Computed values

| Crystal | Case | Theory | Remark | Result |
|---|---|---|---|---|
| free-standing (001) slab of monoclinic (P21/c) HfO₂ with 6 cation layers | 2×1 cell, bare, doped with 1 Al for Hf and 1 F for O per 53 Å² cell, dopants in the outermost cation layer | r2SCAN+rVV10 | not checked against measurements; includes a lasting rearrangement of the host | average effective coordination number of Al 3.9; ⟨d_bond⟩ of Al 1.778 angstrom; mean Bader charge q_B of aluminum 2.47 e; mean count of cations coordinating F 2; ⟨d_bond⟩ of F 2.160 angstrom; mean Bader charge q_B of fluorine -0.75 e |
| unsupported (101) nanosheet comprising 6 cationic layers of t-ZrO₂ (P42/nmc) | indexed on a 3.6 × 3.6 × 5.2 Å cell, with 2 H2O taken up on each face, doped with 1 Al for Zr and 1 interstitial H per 45 Å² cell, dopants in the middle layers | r2SCAN+rVV10 | not checked against measurements; the doped film is only metastable | average effective coordination number of Al 4.7; ⟨d_bond⟩ of Al 1.868 angstrom; mean Bader charge q_B of aluminum 2.50 e; minimum separation d_min between aluminum and hydrogen atoms 2.15 angstrom; bond-vector change averaged over bonds far from the dopants 0.12 angstrom |